gaseous Mo(MeCp)⁻ (septet, anion of: (methylcyclopentadienyl)molybdenum) was studied in r²SCAN-D4//ωB97X-D3(BJ) (remark: the quintet is spin-contaminated, so the true gap may differ much), where its electronic energy of the quintet relative to the septet equals 0.68 eV.

Si substituting for Ga at the 180° domain wall on (10-10) in wurtzite GaN (the zigzag inversion boundary IDB*, charge +1, one defect per 99 Å² of wall, wall moving held flat) was studied in HSE06 on r²SCAN+rVV10 geometries (remark: not checked against measurements), where its barrier for the same area of wall without the defect equals 3.425 eV.

An N atom (bonded to H and 2 C, and to W of the surface) of intact adsorbed pyrrole on clean W(110) surface (coverage 0.88 per nm²) was studied in r²SCAN on r²SCAN+rVV10 geometries, where its Bader charge of N (ground state) equals -1.20 e, its Bader charge of N (with the core hole, counting its charge) equals -1.21 e and its adsorbate's gain of Bader electrons with the core hole (which overstates the charge transfer) equals 0.73.

Within DD-RSH-CAM, B on Al's site in In3AlAs4 (P-43m) (an ordered alloy) is found to have an only stable charge of 0.00 e.

A surface Ru atom (bonded to 6 Al and 4 Ru, and to 3 C and Ru of the adsorbate; 0.4 Å above the adsorbate-free surface's top heavy atom) beside intact adsorbed Ru(EtCp)2 on bare RuAl(110) (coverage 1.00 per nm²) was studied in r²SCAN ΔSCF on r²SCAN+rVV10 geometries (remark: its lab check passed, but had no case like this; partly dissociated, with a bond stretched by over 18%; its calibration, in a metal, may not carry over; at best metastable, as a reacted form is lower), where its core-level Ru 3d5/2 binding energy (from the Fermi level, calibrated to one measured line) equals 279.46 eV.

The reaction Si-O + HF → Si-F + H-O of one molecule with one Si-O bond in amorphous SiO2 of ordinary density, built by bond switching (mean over 3 typical bonds) was studied in r²SCAN+rVV10 (remark: this method missed its lab check on reaction energies; the glass is a bond-switching model), where its reaction energy (from the free gas and the empty glass, negative if favourable) equals 0.02 eV.

The N(i)–Bi(Si) center in Si (charge +2, Cs symmetry, local vibrational mode: the 2nd highest of 3) was studied in PBEsol at r²SCAN's lattice, where its harmonic wavenumber (64-site cell, one k-point) equals 830 cm-1.

Within r2SCAN meta-GGA, iridium in place of an tungsten atom in amorphous WSi2 (mean over sites) (remark: a learned potential made the glass) is found to have a Bader charge of Ir of -1.62 e, a Bader volume of Ir of 20.2 Å³, a magnetic moment of Ir of 0.0 μB and a distance from Ir to its nearest atom of 2.40 Å.

Within RPBE on rescaled r²SCAN geometries, a freestanding 1.14-nm-thick (001)-oriented thin film of TaP (I41md, no. 109) (8 atomic layers, unlike faces with the top one Ta-terminated, 300 K, current along the more conductive in-plane <100> axis) (remark: not checked against measurements; functionals differ widely on its moments) is found to have a ballistic conductance per width (Fermi level shifted by -0.2 eV) of 8.71 G₀/nm, a ballistic conductance per width (Fermi level shifted by -0.1 eV) of 8.12 G₀/nm, a ballistic conductance per width (Fermi level shifted by +0.1 eV) of 6.61 G₀/nm and a ballistic conductance per width (Fermi level shifted by +0.2 eV) of 6.01 G₀/nm.

Within harmonic transition-state theory on r²SCAN+rVV10//rev-vdW-DF2, the reaction SiH2N(C(CH3)(NCH3))(CH3)* → Me-amd* + SiH2* on Ru(10-15) (Me-amd: N,N'-dimethylacetamidinate) (remark: the same calculation in rev-vdW-DF2 missed its lab check on barriers; further bonds break past the saddle) is found to have a log10 of the forward rate constant in s⁻¹ (200 °C) of 11.5, a log10 of the forward rate constant in s⁻¹ (300 °C) of 11.9, a log10 of the forward rate constant in s⁻¹ (400 °C) of 12.2 and a log10 of the backward rate constant in s⁻¹ (300 °C, per site at unit coverages) of 7.6.

An O atom (of a hydroxyl; neighbours Zn at 2.10 Å (which has 5 O), In at 2.30 Å (5 O), In at 2.47 Å (6 O), In at 2.58 Å (6 O); H at 0.975 Å; 0.97 Å from the defect) at interstitial H (charge -1; as a hydroxyl; nearest metals Zn at 2.3 Å, Ga at 2.5 Å, In at 2.7 Å, In at 2.7 Å and In at 2.7 Å) in amorphous In-Ga-Zn oxide (In:Ga:Zn = 3:2:1) was studied in r2SCAN meta-GGA (remark: such values missed their lab check; a learned potential made the glass; it may ionize in a larger cell; metals trap two of the electrons, and in HSE06 such forms are almost never as stable as charge +1; includes a lasting rearrangement of the glass), where its quadrupole coupling C_Q of ¹⁷O equals -6.04 MHz and its field-gradient asymmetry η equals 0.26.

An ordered monolayer of the phosphonic acid C4H11O3P (R-PO(OH)2 → RPO3H* + ½ H2, R = butyl) on bare Co(0001) surface (3.17 molecules per nm², 1 per cell) was studied in rev-vdW-DF2 (remark: this kind of calculation missed its lab check; such tilts were far too large), where its tilt of the tails from the surface normal equals 79 degrees.

Within r²SCAN+rVV10, the reaction C3H9Si* + H2O → C3H10Si + OH* at a full inhibitor layer of (dimethylamino)trimethylsilane (bound by SiMe3(NMe2) → SiC3H9* + C2H6N*; 1.3 per nm²) on bare C54-TiSi2(001) (1.57 nm² cell) (remark: the slab has a lower form) is found to have a H-Si distance at the transition state (a bond that the reaction forms) of 1.78 Å, a O-H distance at the transition state (a bond that the reaction breaks) of 1.27 Å, a Si-Si distance at the transition state (a bond that the reaction breaks) of 2.87 Å and a lower bound on the transition state's imaginary frequency of 1186 cm-1.

Within r2SCAN meta-GGA, the F(i)–V(Ge) center in Ge (net spin 1 μB at charge 0 and 2 μB at charge -1) (remark: the spin is unsure; depends on the cell's size; such values missed their lab check) is found to have an emission width at 0 K (electron capture at charge 0) of 0.06 eV and an emission width at 0 K (hole capture at charge -1) of 0.03 eV.

An O atom (bonded to 1 In, 1 Ga and 1 Zn; 3.06 Å from the defect) at an O vacancy holding one H (charge +1; as H on metal; the missing O was bonded to 2 In and 2 Zn; nearest metals In at 2.0 Å, Zn at 2.2 Å, In at 2.2 Å, Zn at 2.3 Å and Ga at 3.4 Å) in a-InGaZnO4 (low density, 5.24 g/cc) was studied in LAK on r²SCAN geometries (remark: such values missed their lab check; a learned potential made the glass), where its quadrupole coupling C_Q of ¹⁷O equals 4.30 MHz.

the gas-phase dissociative electron attachment e⁻ + InMe2Cl → InMe2⁻ + Cl was studied in PBE0-D3(BJ)//ωB97X-D3(BJ) (remark: not checked against measurements), where its thermochemical threshold energy at 0 K equals 3.12 eV.

A Ga atom (bonded to 4 O; 3.30 Å from the defect) at interstitial H (charge -1; as a hydroxyl; nearest metals In at 2.7 Å, In at 2.7 Å, In at 2.7 Å, Ga at 2.8 Å and In at 3.2 Å) in a-In-Ga-O (cation ratio In:Ga = 3:1) was studied in HSE06 on r²SCAN geometries (remark: such values missed their lab check; a learned potential made the glass; metals trap two of the electrons, and in HSE06 such forms are almost never as stable as charge +1; includes a lasting rearrangement of the glass), where its quadrupole coupling C_Q of ⁷¹Ga equals 16.2 MHz.

Within HSE06 hybrid DFT, interstitial H near the interface of SiO2 on Si(001) (model 2) (0.1 Å into the Si from interface 2, bonded to 2 Si at charge +1, bonded to 1 Si at charge -1) (remark: one site in one model; one charge is only metastable; this method missed its lab check) is found to have a vertical level above valence band of Si (charge -1 to 0) of 0.69 eV, a relaxation energy after the vertical transition (charge -1 to 0) of 0.48 eV and a mass-weighted displacement ΔQ between the charge states (0/-1) of 3.7 amu^½ Å.

Within harmonic transition-state theory on optB88-vdW//rev-vdW-DF2, cyclo[C(CH2CH3)(SiCl3)CHCHCHCH]* → cyclo[C(CH2CH3)(SiCl2)CHCHCHCH]* + Cl* on δ-Ni2Si(100) with Ni termination, lattice axes ordered b < a < c (remark: the same calculation in rev-vdW-DF2 missed its lab check on barriers) is found to have a log10 of the forward rate constant in s⁻¹ (200 °C) of 4.1, a log10 of the forward rate constant in s⁻¹ (300 °C) of 5.5, a log10 of the forward rate constant in s⁻¹ (400 °C) of 6.5, a log10 of the backward rate constant in s⁻¹ (300 °C, per site at unit coverages) of -4.9 and a log10 of the reaction probability per collision from the gas (300 °C) of 0.0.

the gas-phase ion-pair formation e⁻ + InMe(iPr) → In(iPr)⁺ + CH3⁻ + e⁻ was studied in ωB97M-V//ωB97X-D3(BJ) (remark: not checked against measurements), where its thermochemical threshold energy at 0 K equals 7.76 eV.

An inhibitor layer of aniline (bound by aniline + OH* → C6H6N* + H2O) on a-TiO2 with an OH site density of 4.1 sites/nm² (1.46 nm² cell) was studied in r²SCAN+rVV10 (remark: this method missed its lab check on layers' densities and losses; one patch of a glass that a learned potential made; the full layer is unfavourable at 200 °C and 100 Pa), where its reaction energy per added molecule (from 2 to 2.7 per nm²) equals 0.55 eV and its reaction energy per added molecule (from 2.7 to 3.4 per nm²) equals 0.65 eV.

Within ωB97M-V//r²SCAN+rVV10 with a CCSD(T) cluster correction, the reaction PH2* → PH* + H* (decomposition of an adsorbed fragment; the group's H moves to a surface Si atom that is two bonds from its site) at two neighbouring atoms of a step's edge (Si-PH2 and bare Si) on otherwise hydrogen-covered (000-1) face of 4H-SiC with bilayer steps (2.62 nm² cell) (remark: not checked against measurements) is found to have a reaction energy of -0.39 eV.

Within r²SCAN+rVV10, a free-standing (010) film of 6 cation layers cut from polar orthorhombic (Pca21) ZrO2 (polar axis c, with 2 × (O replaced by NH) on each face per 27 Å² cell) (remark: not checked against measurements) is found to have a mean bond length of NH2 bound to 2 cations (at the surface) of 2.29 Å, a mean Bader charge of NH2 bound to 2 cations (at the surface) of -0.62 e, a mean bond length of O bound to 2 cations (at the surface) of 2.01 Å, a mean Bader charge of O bound to 2 cations (at the surface) of -1.28 e, a mean bond length of O bound to 4 cations (at the surface) of 2.22 Å and a mean Bader charge of O bound to 4 cations (at the surface) of -1.38 e.

Within optB88-vdW//rev-vdW-DF2, SiH3Cl adsorbed on Si-terminated hexagonal MoSi2(10-11) (remark: the same calculation in rev-vdW-DF2 missed its lab check on binding energies) is found to have a harmonic free energy of adsorption at 10 Pa (200 °C) of 0.66 eV, a harmonic free energy of adsorption at 10 Pa (300 °C) of 0.87 eV and a harmonic free energy of adsorption at 10 Pa (400 °C) of 1.08 eV.